Simulation summary

When a Zn atom (bonded to 4 O; 2.06 Å from the defect) at an O vacancy holding two H (charge +2; as one H on metal and a hydroxyl; the missing O was bonded to 1 Ga and 3 Zn; nearest metals Ga at 1.6 Å, Zn at 2.1 Å, Zn at 2.1 Å, Zn at 2.6 Å and In at 3.4 Å) in amorphous In-Ga-Zn-O (In:Ga:Zn = 1:3:6) is calculated with LAK on r2SCAN geometries (remark: such values missed their lab check; a learned potential made the glass), the ⁶⁷Zn quadrupole coupling constant (C_Q) is -20.1 MHz.
We ran HSE06 on r2SCAN geometries on a Zn atom (bonded to 4 O; 3.58 Å from the defect) at interstitial H (charge -1; as a hydroxyl; nearest metals Ga at 2.5 Å, Zn at 2.6 Å, Zn at 2.8 Å, Zn at 2.8 Å and Ga at 3.1 Å) in amorphous Ga-Zn oxide (Ga:Zn = 1:1) (remark: such values missed their lab check; a learned potential made the glass; metals trap two of the electrons; includes a lasting rearrangement of the glass) and found that its ⁶⁷Zn quadrupole coupling constant (C_Q) is 21.5 MHz.
We ran r2SCAN on a Zn atom (bonded to 4 O; 3.89 Å from the defect) at an O vacancy holding one H (charge +1; as H on metal; the missing O was bonded to 1 Ga and 3 Zn; nearest metals Ga at 1.7 Å, Zn at 2.2 Å, Zn at 2.3 Å, Zn at 2.6 Å and Zn at 3.4 Å) in Ga-Zn-O in the amorphous phase (Ga:Zn at. ratio 1:2) (remark: such values missed their lab check; a learned potential made the glass) and found that its ⁶⁷Zn quadrupole coupling constant (C_Q) is 23.5 MHz and its asymmetry parameter of the nuclear quadrupole interaction is 0.31.
When a Zn atom (bonded to 4 O; 3.02 Å from the defect) at an O vacancy with one H 2.3 Å away (charge -1; as H on metal; the missing O was bonded to 1 Ga and 3 Zn; the metals nearest to the vacant site are Zn at 1.3 Å, Ga at 1.5 Å, Zn at 2.0 Å, Zn at 2.4 Å and Zn at 3.5 Å) in amorphous Ga-Zn oxide (Ga:Zn = 1:5) is calculated with LAK on r2SCAN geometries (remark: such values missed their lab check; a learned potential made the glass; metals trap two of the electrons, and in HSE06 such forms are almost never as stable as charge +1), the ⁶⁷Zn quadrupole coupling constant (C_Q) is 11.3 MHz.
When a Zn atom (bonded to 3 O at 1.86 to 1.88 Å) in amorphous In-Zn oxide (In:Zn = 1:5) (defect-free, quenched sample 6) is calculated with LAK on r2SCAN geometries (remark: such values missed their lab check; a learned potential made the glass), the ⁶⁷Zn quadrupole coupling constant (C_Q) is 56.5 MHz.
When a Zn atom (bonded to 4 O at 1.94 to 2.27 Å) in Ga-Zn-O in the amorphous phase (Ga:Zn at. ratio 2:1) (melt-quench model no. 5, without defects) is calculated with LAK on r2SCAN geometries (remark: such values missed their lab check; a learned potential made the glass; the sign means little, as η is near 1), the ⁶⁷Zn quadrupole coupling constant (C_Q) is 22.4 MHz.
We ran HSE06 on r2SCAN geometries on a Zn atom (bonded to 4 O and 1 H; to 5 O without the defect; 1.77 Å from the defect) at an O vacancy holding one H (charge -1; as H on metal; the missing O was bonded to 2 In and 1 Zn; nearest metals In at 1.8 Å, In at 1.9 Å, Zn at 2.2 Å, Ga at 2.8 Å and Ga at 3.0 Å) in amorphous InGaZnO4 (remark: such values missed their lab check; a learned potential made the glass; the structure isn't a minimum in HSE06; it may ionize in a larger cell; metals trap two of the electrons, and in HSE06 such forms are almost never as stable as charge +1) and found that its ⁶⁷Zn quadrupole coupling constant (C_Q) is 23.4 MHz.
We ran HSE06 on r2SCAN geometries on a Zn atom (bonded to 4 O; 3.80 Å from the defect) at two interstitial H from a split H2 (charge 0; as one H on metal and a hydroxyl; the metals nearest to either H are Zn at 1.7 Å, Zn at 1.8 Å, Zn at 2.2 Å, In at 2.6 Å and In at 2.8 Å) in amorphous In-Ga-Zn-O (In:Ga:Zn = 2:1:3) (remark: such values missed their lab check; a learned potential made the glass) and found that its ⁶⁷Zn quadrupole coupling constant (C_Q) is 24.1 MHz.
We ran HSE06 on r2SCAN geometries on a Zn atom (bonded to 4 O; 3.66 Å from the defect) at an O vacancy holding two H (charge +2; as one H on metal and a hydroxyl; the missing O was bonded to 1 In and 2 Zn; nearest metals Zn at 1.7 Å, In at 2.1 Å, Zn at 2.5 Å, In at 3.4 Å and In at 3.5 Å) in amorphous In-Zn oxide (In:Zn = 2:1) (remark: such values missed their lab check; a learned potential made the glass) and found that its ⁶⁷Zn quadrupole coupling constant (C_Q) is -14.1 MHz.
When a Zn atom (neighbours O at 1.97, 1.99, 2.01 and 2.13 Å; nearest metal Zn at 2.85 Å; 2.23 Å from the defect) at interstitial H (charge +1; as a hydroxyl; nearest metals Zn at 2.2 Å, In at 2.6 Å, In at 2.7 Å, In at 2.7 Å and In at 2.9 Å) in In-Zn-O in the amorphous phase (In:Zn at. ratio 1:1) is calculated with LAK on r2SCAN geometries (remark: such values missed their lab check; a learned potential made the glass), the ⁶⁷Zn quadrupole coupling constant (C_Q) is 10.7 MHz and the asymmetry parameter of the nuclear quadrupole interaction is 0.65.
We ran r2SCAN on a Zn atom (bonded to 4 O; 3.21 Å from the defect) at an O vacancy holding one H (charge +1; as H on metal; the missing O was bonded to 1 In and 3 Zn; nearest metals Zn at 1.7 Å, Zn at 2.2 Å, In at 2.2 Å, Zn at 2.5 Å and Zn at 3.2 Å) in In-Zn-O in the amorphous phase (In:Zn at. ratio 1:3) (remark: such values missed their lab check; a learned potential made the glass) and found that its ⁶⁷Zn quadrupole coupling constant (C_Q) is 25.4 MHz and its asymmetry parameter of the nuclear quadrupole interaction is 0.29.
We ran r2SCAN on a Zn atom (bonded to 5 O; to 6 O without the defect; 2.65 Å from the defect) at an O vacancy (charge +2; the missing O was bonded to 2 Ga and 1 Zn; nearest metals Ga at 2.5 Å, Zn at 2.7 Å, Ga at 2.7 Å, Ga at 2.9 Å and Ga at 3.1 Å) in amorphous In-Ga-Zn-O (In:Ga:Zn = 1:2:1) (remark: such values missed their lab check; a learned potential made the glass) and found that its ⁶⁷Zn quadrupole coupling constant (C_Q) is -19.2 MHz and its asymmetry parameter of the nuclear quadrupole interaction is 0.49.
When a Zn atom (bonded to 4 O; 2.33 Å from the defect) at an O vacancy with one H 2.6 Å away (charge -1; as H on metal; the missing O was bonded to 2 In and 1 Zn; the metals nearest to the vacant site are Zn at 1.7 Å, In at 1.7 Å, In at 1.9 Å, In at 3.2 Å and Zn at 3.7 Å) in In-Zn-O in the amorphous phase (In:Zn at. ratio 1:2) is calculated with HSE06 on r2SCAN geometries (remark: such values missed their lab check; a learned potential made the glass; metals trap two of the electrons, and in HSE06 such forms are almost never as stable as charge +1), the ⁶⁷Zn quadrupole coupling constant (C_Q) is -16.5 MHz.
We ran LAK on r2SCAN geometries on a Zn atom (bonded to 4 O at 1.91 to 2.09 Å) in amorphous In-Ga-Zn-O (In:Ga:Zn = 2:1:2) (melt-quench model no. 7, without defects) (remark: such values missed their lab check; a learned potential made the glass; the sign means little, as η is near 1) and found that its ⁶⁷Zn quadrupole coupling constant (C_Q) is -26.5 MHz.
When a Zn atom (bonded to 3 O and 1 H; to 4 O without the defect; 1.79 Å from the defect) at an O vacancy with one H 2.2 Å away (charge -1; as H on metal; the missing O was bonded to 2 Ga and 1 Zn; the metals nearest to the vacant site are Ga at 1.6 Å, Ga at 1.7 Å, Zn at 2.4 Å, Ga at 3.0 Å and Ga at 3.1 Å) in Ga-Zn-O in the amorphous phase (Ga:Zn at. ratio 5:1) is calculated with HSE06 on r2SCAN geometries (remark: such values missed their lab check; a learned potential made the glass; metals trap two of the electrons), the ⁶⁷Zn quadrupole coupling constant (C_Q) is -25.7 MHz.
When a Zn atom (bonded to 4 O; 3.44 Å from the defect) at an O vacancy (charge +2; the missing O was bonded to 4 Zn; nearest metals Zn at 1.9 Å, Zn at 2.0 Å, Zn at 2.2 Å, Zn at 2.5 Å and Zn at 3.4 Å) in amorphous In-Ga-Zn-O (In:Ga:Zn = 1:1:4) is calculated with LAK on r2SCAN geometries (remark: such values missed their lab check; a learned potential made the glass; includes a lasting rearrangement of the glass), the ⁶⁷Zn quadrupole coupling constant (C_Q) is 23.2 MHz.
We ran LAK on r2SCAN geometries on a Zn atom (bonded to 4 O at 1.88 to 2.31 Å) in amorphous In-Ga-Zn-O (In:Ga:Zn = 2:3:1) (melt-quench model no. 5, without defects) (remark: such values missed their lab check; a learned potential made the glass) and found that its ⁶⁷Zn quadrupole coupling constant (C_Q) is 38.0 MHz.
We ran LAK on r2SCAN geometries on a Zn atom (bonded to 4 O at 1.96 to 2.11 Å) in amorphous In-Ga-Zn-O (In:Ga:Zn = 3:1:1) (melt-quench model no. 7, without defects) (remark: such values missed their lab check; a learned potential made the glass) and found that its ⁶⁷Zn quadrupole coupling constant (C_Q) is 23.3 MHz.